DFT results

1. ScTe (P6_3/mmc), W on the Sc site, 25% W substitution: r²SCAN density of states within about 0.4 eV of the Fermi level 0.625 states/eV per atom
2. S3Ti2 (P-31c): r2SCAN+D3(BJ) density of states within about 0.4 eV of the Fermi level 0.576 states/eV per atom